| Crystal | Space group | System | Theory | Strain energy (at 15% tensile strain) [meV/atom] | Strain energy (at 16.2% tensile strain) [meV/atom] | Strain energy (at 17.5% tensile strain) [meV/atom] |
|---|---|---|---|---|---|---|
| InP | F-43m | ordered alloy formed by replacing 1 out of every 8 P atoms with Bi, neutral In8P7Bi cell of symmetry F-43m, in tension along [111], other stresses relaxed | r2SCAN | 158.2 | 179.7 | 200.8 |